Computed values

When GaS$_2$ (space group Pmm2) is calculated with optB86b-vdW, the volume per atom is 25.1 Å³ per atom.
When Cl$_4$CuGa (space group I$\bar{4}$) is calculated with hybrid DFT (HSE06), the theoretical E$_g$ is 3.90 eV.
We ran r²SCAN+rVV10 on As$_2$CaFe$_4$O$_{24}$S$_4$ (space group P$\bar{1}$) and found that its maximum on-site magnetic moment is 3.87 μB, its saturation magnetisation μ_0M_s is 0.00 T and its lowest energy among non-FM spin configurations, referenced to FM is -28 meV per magnetic atom.
We ran DFT (r2SCAN) on SrMnTeO6 (space group P312) and found that its density is 5.02 g/cm^3, its energy above the lowest-energy combination of other phases is -68 meV/atom and its cohesive energy (E$_{coh}$) is 4.75 eV per atom.